DFT results

At the one-shot HSE06 on r²SCAN+rVV10 orbitals and geometries level, a freestanding (001)-oriented nonpolar Pbcn HfO2 thin film with a thickness of 6 cation layers (orientation given in the axes of a 4.9 × 5.7 × 5.2 Å cell, both faces clean) (remark: not checked against measurements; the k-mesh can miss a band edge) shows a two-surface average ionization energy (IE) of 7.61 eV, an electron affinity χ (two-surface average) of 2.38 eV and a calculated band-gap energy (counting any surface states) of 5.2 eV.